ordered Hf₀.₇₅Zr₀.₂₅S₀.₅Se₁.₅, neutral hafnium-site vacancy (site 3 of 3) in a sheet, 36-atom cell, from the pure elements
functional: HSE06
remark: doubtful: it includes the strain energy of another functional's geometry
ΔEf: 6.94 eV

YAuO₂ (R3̄m, No. 166), neutral interstitial yttrium, 28-atom cell, from the pure elements
functional: LDA
remark: doubtful: it includes the strain energy of another functional's geometry
ΔEf: -2.50 eV

Ca₂Pt₄AgGa₃ (P4̄m2, No. 115), neutral interstitial calcium, 40-atom cell, from the pure elements
functional: r2SCAN
ΔEf: 1.34 eV

Pd₃AuTe₈ (C2/m, No. 12), neutral tellurium-on-palladium antisite (site 1 of 2), 36-atom cell, from the pure elements
functional: mBEEF
remark: doubtful: it includes the strain energy of another functional's geometry
ΔEf: 1.47 eV

MgRh₂In (P4/mmm, No. 123), neutral indium-on-rhodium antisite, 32-atom cell, from the pure elements
functional: r2SCAN+D3(BJ)-ATM
ΔEf: 1.25 eV

MgRh₃B (Pm3̄m, No. 221), neutral interstitial boron, 35-atom cell, from the pure elements
functional: r2SCAN
ΔEf: -0.69 eV

Sc₃Pd₄Ag (R3̄m, No. 166), neutral scandium-site vacancy (14-fold site), 32-atom cell, from the pure elements
functional: HSE06
remark: doubtful: it includes the strain energy of another functional's geometry
ΔEf: 2.70 eV

ScZrZn2 (Fm-3m), neutral Sc vacancy, 32-atom cell, from the pure elements
functional: HSE06
remark: doubtful: it includes the strain energy of another functional's geometry
ΔEf: 2.57 eV

Co₃NiAl₄ (P4/mmm, No. 123), neutral nickel-site vacancy, 32-atom cell, from the pure elements
functional: r2SCAN
remark: doubtful
ΔEf: 1.30 eV

Sc2GeO5 (C2/c), neutral Sc vacancy (site 3 of 3), 48-atom cell, from the pure elements
functional: optB88-vdW
remark: doubtful: it includes the strain energy of another functional's geometry
ΔEf: 15.33 eV

aluminium oxychloride, neutral aluminum-site vacancy in a sheet, 24-atom cell, from the pure elements
functional: PBEsol
ΔEf: 10.29 eV

Ti₆IrPd (Pm3̄, No. 200), neutral palladium-site vacancy, 32-atom cell, from the pure elements
functional: r2SCAN
ΔEf: 4.23 eV

Cu₇GaAl₄ (P1̄, No. 2), neutral aluminum-site vacancy (next to 3 Al, 8 Cu and 1 Ga), 24-atom cell, from the pure elements
functional: r2SCAN
remark: doubtful
ΔEf: 1.05 eV

Cd₃Zn₃S₄Se₂ (P4̄m2, No. 115), neutral sulfur-site vacancy (site 2 of 2), 24-atom cell, from the pure elements
functional: rev-vdW-DF2
remark: doubtful: it includes the strain energy of another functional's geometry
ΔEf: 2.66 eV

TiRuAl₅ (P4/mmm, No. 123), neutral ruthenium-on-aluminum antisite (11-fold site), 28-atom cell, from the pure elements
functional: PET-OMAD-S (machine-learned potential)
ΔEf: 0.67 eV

CuAsO₄ (C2/c, No. 15), neutral copper-site vacancy, 36-atom cell, from the pure elements
functional: r2SCAN+D4
ΔEf: 6.60 eV